Simulation summary

According to r2SCAN+rVV10, the reaction Si-H* + Cu(dmap)2 → Si-Cu(dmap)* + Hdmap (ligand exchange on a hydrogen-ended surface; dmap = 1-dimethylamino-2-propoxo) on Si(100)-(2×1), with one H on each dimer atom (1.18 nm² cell) has a length of the new Cu-Si bond in the product of 2.21 Å.